Computed values

According to DFT-r2SCAN, tetragonal NaHF2 in I4/mcm has a hole mass (in the ab plane) of 2.9 m_e.
At the DFT-r2SCAN level, CsTlTiO3 in Cmcm shows a mean Bader basin volume (Cs) of 35.0 Å³, a mean Bader basin volume (Tl) of 29.1 Å³, a mean Bader basin volume (Ti) of 7.9 Å³ and a mean Bader basin volume (O) of 16.5 Å³.
At the r²SCAN+rVV10 shifted to the HSE06 gap level, CdSnSBr2 in Cmcm shows an onset of direct absorption at 1 per μm of 3.23 eV, a calculated onset above band gap of 0.24 eV, an onset of direct absorption at 10 per μm of 3.71 eV, a direct absorption at 589 nm of 0.00 per μm and an efficiency of an ideal solar cell 0.5 μm thick by direct absorption of 2.7 %.
At the DFT-r2SCAN level, monoclinic Zn2TeF8 in C2/m shows an elastic constant (C11) of 119 GPa, an elastic constant (C12) of 45.6 GPa, an elastic constant (C13) of 55.4 GPa, an elastic constant (C22) of 154 GPa, an elastic constant (C23) of 46.0 GPa and an elastic constant (C33) of 99.7 GPa.
According to DFT-r2SCAN, cubic SnV4S8 in F-43m has a calculated band gap of 0.24 eV.
At the DFT-r2SCAN level, orthorhombic Cu2OSe in Cmcm shows a bulk modulus of 97 GPa.
At the r²SCAN+rVV10 level, orthorhombic Ag2HgGeTe2S2 in Fmm2 shows a states at the Fermi level of 0.010 per eV per atom.
At the DFT-r2SCAN level, tetragonal Rb2AgNbO4 in I-4 shows a nearest neighbours (Nb–O) of 1.86 Å, a nearest neighbours (Ag–O) of 2.32 Å and a nearest neighbours (Rb–O) of 2.75 Å.
At the r²SCAN+rVV10 level, La5Te6 in C2/m shows a states at the Fermi level of 0.53 per eV per atom.
According to r²SCAN+rVV10 shifted to the HSE06 gap, rhombohedral Rb3Tb3ZrS8 in R-3m has a refractive index at long wavelengths of 2.21, an electronic permittivity of 4.88, a refractive index at 589 nm of 2.35, a birefringence at long wavelengths of 0.146, a birefringence at 589 nm of 0.197 and an onset of direct absorption at 1 per μm of 3.03 eV.
At the DFT-r2SCAN level, the 119Sn Mössbauer resonance in orthorhombic Au4Sn3Bi in Cmmm shows a mean isomer shift against CaSnO3 or SnO2 of 2.40 mm/s.
At the r²SCAN+rVV10 level, tetragonal BaCuSb in I4_1md shows a volume of 28.5 Å³ per atom.
According to DFT-r2SCAN, CaPd2F8 in C2/m has an elastic constant (C46) of 6.0 GPa.
According to DFT-r2SCAN, rhombohedral Zr3Fe8Sn in R3m has a plasma frequency of 1.92 eV, a rms Fermi velocity of 2.52 ×10⁵ m/s, a resistivity times mean free path of 36.7 ×10⁻¹⁶ Ω m², a lowest plasma frequency of 1.91 eV, a highest plasma frequency of 1.95 eV and a resistivity times mean free path along best axis of 35.6 ×10⁻¹⁶ Ω m².
According to DFT-r2SCAN, orthorhombic Zr2Rh2Al in Immm has a states at the Fermi level of 0.77 per eV per atom.
According to r²SCAN+rVV10, monoclinic RaPb5Br12 in C2/m has a mean Bader basin volume (Ra) of 32.5 Å³, a mean Bader basin volume (Pb) of 25.8 Å³ and a mean Bader basin volume (Br) of 40.2 Å³.
At the r²SCAN+rVV10 level, NaIrH2Cl8 in C2/m shows a calculated least direct gap of 0.27 eV and a calculated band gap with spin-orbit coupling of 0.33 eV.
According to DFT-r2SCAN, tetragonal Mg2Ir5AlSi2 in P4/mbm has a permittivity at 633 nm (ε1) of -0.58 and a permittivity at 633 nm (ε2) of 13.
According to DFT-r2SCAN, monoclinic Cr2Ni3Pt4 in C2/m has a nearest neighbours (Cr–Ni) of 2.56 Å and a nearest neighbours (Ni–Pt) of 2.59 Å.
At the r²SCAN+rVV10 level, Rb2CaSn2S4 in C2/m shows a quadrupole coupling size (Ca) of 0.983 MHz, a highest NQR line (Ca) of 0.208 MHz, a field gradient Vzz (Sn) of -14.6 ×10²¹ V/m² and a field gradient's asymmetry (Sn) of 0.05.
According to r²SCAN+rVV10, triclinic (C6H4O2)(C6I2F4) in P-1 has an electrons per atom (filled shells, I 5p) of 4.8, a band centre from the valence band top (filled shells, I 5p) of -1.69 eV, an electrons per atom (filled shells, F 2p) of 5.2 and a band centre from the valence band top (filled shells, F 2p) of -6.40 eV.
According to r²SCAN+rVV10, KGd2CuSe4 in Cmcm has an electrons per atom (filled shells, K 3p) of 6.0, a band centre from the valence band top (filled shells, K 3p) of -13.69 eV, an electrons per atom (filled shells, Gd 5d) of 1.9, an electrons per atom (filled shells, Gd 4f) of 7.1, a band centre from the valence band top (filled shells, Gd 4f) of -5.12 eV and an electrons per atom (filled shells, Cu 3d) of 9.7.
At the DFT-r2SCAN level, monoclinic La4Ru2Sn in Cc shows a resistivity times mean free path along worst axis of 149 ×10⁻¹⁶ Ω m².
At the DFT-r2SCAN level, orthorhombic VAl in Pmma shows a states at the Fermi level per eV per atom of its element (V 3d) of 0.94 and a states at the Fermi level per eV per atom of its element (Al 3p) of 0.17.